DFT results

We ran HSE06 on a Pb dopant on an Al site (PbAl) in Al₇BN₈ [Cm, no. 8] (an ordered alloy, on the 4b site with 4 N neighbours at a mean 1.90 Å) and found that its d_min(Pb–N), q = -3 is 2.20 angstrom and its displacement of Pb from the lattice site in charge state -3 is 0.20 angstrom.